When the third transition state in the aqueous cleavage of the Ge-F bond of [GeF4-F]⁻ by water (3 further explicit waters, in pure water, associative path; at this point: Ge-F breaks and H transfer) is calculated with B3LYP-D4/C-PCM, the r(Ge–F_leaving) is 2.867 Å and the magnitude of the imaginary vibrational frequency is 69 cm⁻¹.